Computed values

## Li2Ca5Si4S8 [P-3m1], (0001) surface
r²SCAN+rVV10 results
surface energy: 0.27 J/m2

## Bi24V2O41 [P222], (111) surface
DFT-r2SCAN results
surface energy: 0.53 J/m2

## cubic Mn₂Bi₂O₇ [Fd3̄m, #227], (210) slab
r²SCAN+U results
remark: may be polar
surface energy: 0.87 J/m2

## cubic NF₃ [Fd3̄, #203], (100) slab
r²SCAN+rVV10 results
surface energy: 0.02 J/m2

## cubic In₄K₄Ge₁₉ [P4̄3n, #218], (210) slab
DFT-r2SCAN results
remark: may be polar
surface energy: 0.66 J/m2

## hexagonal MoV₃N₄ [P6₃/mmc, #194], (101̄4) slab
DFT-r2SCAN results
surface energy: 2.60 J/m2

## rhombohedral Ga₁₂Sc₇Y₉La₃SbO₄₈ [R3, #146], (022̄1) slab
DFT-r2SCAN results
remark: may be polar
surface energy: 1.43 J/m2

## tetragonal Ga₃InAs₄ [I4̄2m, #121], (110) slab
DFT-r2SCAN results
surface energy: 0.67 J/m2